First-principles data

[r2SCAN+rVV10] BiYb2K2P (No. 99): average Bader charge of K = 0.74 e, average Bader charge of Yb = 1.25 e, average Bader charge of Bi = -1.93 e, average Bader charge of P = -2.05 e